Computed values

Ru2Rh5Pt5 (space group C2/m, #12) by DFT-r2SCAN → unscreened plasma frequency 4.76 eV, Fermi velocity v_F (rms) 3.26 ×10⁵ m/s, interconnect figure of merit ρλ 7.91 ×10⁻¹⁶ Ω m², lowest plasma frequency ω_p 4.54 eV, largest principal plasma frequency 4.97 eV, best-axis ρλ 7.19 ×10⁻¹⁶ Ω m²
MoNi2Pt (space group Pnma, #62) by DFT-r2SCAN → enthalpy of formation -0.2 eV/atom
LaTeS (space group P4/nmm) by r²SCAN+rVV10 (remark: metallic, and in good metals electrons carry most of the heat) → B/G 2.08, compressional wave velocity 4.28 km s⁻¹, S-wave velocity V_S 2.32 km s⁻¹, mean sound speed 2.58 km s⁻¹, Debye temperature θ_D 256 K, theoretical minimum κ_L 0.55 W/m·K
Y2NiCoO6 (space group R-3, #148) by r²SCAN+U → compression modulus 182 GPa
ordered Hf0.75Ti0.25Fe (space group P4/mmm, #123) by DFT-r2SCAN → mean atoms-in-molecules (AIM) basin volume for Hf 13.5 Å^3, mean atoms-in-molecules (AIM) basin volume for Ti 10.2 Å^3, mean atoms-in-molecules (AIM) basin volume for Fe 16.8 Å^3
Sr2NiRuO6 (space group I4/m, #87) by r²SCAN+U → magnetic polarization J 0.39 T, P(E_F) 100 %
CuAuAl2O4 (space group P-6m2) by DFT-r2SCAN → volume 11 A^3/atom
TaPdTe5 (space group Cmcm) by r²SCAN+rVV10 → Pd–Te nearest-neighbor distance 2.69 angstrom, Ta–Te nearest-neighbor distance 2.83 angstrom
Y8Sn3BiTe4 (space group R-3m, #166) by r²SCAN+rVV10 → resistivity–mean free path product along the worst axis 46.7 ×10⁻¹⁶ Ω m²
K2Ce(PO4)2 (space group I4_1/amd, #141) by DFT-r2SCAN → per-atom electron population of the occupied K(3p) states 6.0, barycentre of the filled part of the K 3p band referenced to the valence band edge E_v -11.91 eV, per-atom electron population of the occupied Ce(5d) states 1.4, barycentre of the filled part of the Ce 5d band referenced to the valence band edge E_v -3.45 eV, per-atom electron population of the occupied Ce(4f) states 0.8, barycentre of the filled part of the Ce 4f band referenced to the valence band edge E_v -1.53 eV
MgFeIr4Ga2 (space group P4/mmm, #123) by DFT-r2SCAN → Mg-site V_zz -0.08 ×10²¹ V/m², asymmetry parameter of the electric field gradient at Mg 0.00, Mg quadrupolar coupling magnitude 0.407 MHz, highest-frequency Mg NQR line 0.122 MHz, Fe-site V_zz 0.79 ×10²¹ V/m², asymmetry parameter of the electric field gradient at Fe 0.00
Co5Cr3O16 (space group Cm, #8) by r²SCAN+U → per-atom electron population of the occupied Co(3d) states 7.0, occupied Co 3d band centre relative to E_F -3.17 eV, per-atom electron population of the occupied Cr(3d) states 3.9, occupied Cr 3d band centre relative to E_F -3.48 eV, per-atom electron population of the occupied O(2p) states 4.8, occupied O 2p band centre relative to E_F -3.53 eV
Cs2IrAgH6 (space group P-3m1, #164) by DFT-r2SCAN → Ir–H nearest-neighbor distance 1.68 angstrom, Ag–H nearest-neighbor distance 2.26 angstrom, Cs–H nearest-neighbor distance 3.18 angstrom
SrPdAgSn2 (space group I-4m2, #119) by DFT-r2SCAN → ε_2^inter(3 eV) 9.4, ε_2^inter(5 eV) 5.5
La2Al3Ge (space group P-6m2, #187) by DFT-r2SCAN → ε_1 at 633 nm 3.3, Im(ε) at 633 nm 19
alpha1-Cr2P2O7 (space group C2/c) by r²SCAN+U → hole effective mass along c 21 mₑ
SrIrPdGe2 (space group P4/nmm, #129) by DFT-r2SCAN → unscreened plasma frequency 4.20 eV, Fermi velocity v_F (rms) 4.98 ×10⁵ m/s, interconnect figure of merit ρλ 15.0 ×10⁻¹⁶ Ω m², lowest plasma frequency ω_p 2.94 eV, largest principal plasma frequency 4.71 eV, best-axis ρλ 12.0 ×10⁻¹⁶ Ω m²
MnPt6Sb (space group P4/mmm, #123) by DFT-r2SCAN → volume dependence of the magnetic moment, ∂ln m/∂ln V 0.39, K 218 GPa
Ba3Lu2UO9 (space group P-3m1, #164) by DFT-r2SCAN → theoretical band gap E_g 1.8 eV
C15H15FN2O3 (space group P-1, #2) by r²SCAN+rVV10 → volume 9 A^3/atom
Sr3Ag8In3 (space group C2/m, #12) by DFT-r2SCAN → strontium 4d density of states at the Fermi energy per eV per strontium atom 0.51, silver 4d density of states at the Fermi energy per eV per silver atom 0.047, indium 5s density of states at the Fermi energy per eV per indium atom 0.061, indium 5p density of states at the Fermi energy per eV per indium atom 0.76
Ag3SiF7 (space group Cm, #8) by DFT-r2SCAN → mean atoms-in-molecules (AIM) charge on Ag 0.79 e, mean atoms-in-molecules (AIM) charge on Si 3.41 e, mean atoms-in-molecules (AIM) charge on F -0.83 e
LiNbO3-type MgTiO3 (space group R3c, #161) by DFT-r2SCAN → in-plane electron effective mass m*_ab 2.9 mₑ, c-axis electron effective mass 2.4 mₑ
C2H7O8PSr (space group P2_1/c, #14) by r²SCAN+rVV10 → second-order elastic constant C46 2.9 GPa
Mg(OH)F (space group Pnma, #62) by r²SCAN + SOC → SOC-induced valence-band spin splitting 0.00 meV, VB spin-splitting coefficient α 0.00 eV Å, CB spin splitting 0.00 meV, linear spin-splitting coefficient of the conduction band 0.00 eV Å
MnTaTe4 (space group P2/m, #10) by r²SCAN+rVV10 → volume 28 A^3/atom
CeVOSe2 (space group C2/m) by DFT-r2SCAN → unscreened plasma frequency 0.75 eV, Fermi velocity v_F (rms) 0.75 ×10⁵ m/s, interconnect figure of merit ρλ 75.2 ×10⁻¹⁶ Ω m², lowest plasma frequency ω_p 0.50 eV, largest principal plasma frequency 0.87 eV, best-axis ρλ 58.3 ×10⁻¹⁶ Ω m²
Ni3Ga2Al (space group P-3m1) by DFT-r2SCAN → unscreened intraband plasma energy 7.20 eV, smallest eigenvalue of the unscreened plasma frequency tensor 7.14 eV, lowest plasmon energy ħω_pl 18.01 eV, α_s (opaque sample) 38 %, luminous transmittance of a 10 nm thick film 39 %, width of the energy range where the principal components of Re ε differ in sign 0.00 eV
Ca2NiIr3As4 (space group P-4m2, #115) by DFT-r2SCAN → electronic density of states at the Fermi level N(E_F) 0.43 per eV per atom
Sc2RuPdC (space group P4/mmm) by DFT-r2SCAN → ε_2^inter(3 eV) 11, ε_2^inter(5 eV) 9.6
AgMnInTe3 (space group Cm, #8) by r²SCAN+rVV10 → second-order elastic constant C11 65.5 GPa, second-order elastic constant C12 29.9 GPa, second-order elastic constant C13 33.4 GPa, second-order elastic constant C22 62.8 GPa, second-order elastic constant C23 36.5 GPa, second-order elastic constant C33 61.1 GPa
Ba2PtGaO6 (space group R-3m, #166) by DFT-r2SCAN → per-atom electron population of the occupied Ba(5p) states 5.9, occupied Ba 5p band centre relative to E_F -11.01 eV, per-atom electron population of the occupied Pt(5d) states 7.4, occupied Pt 5d band centre relative to E_F -4.44 eV, per-atom electron population of the occupied Ga(4s) states 0.5, occupied Ga 4s band centre relative to E_F -6.40 eV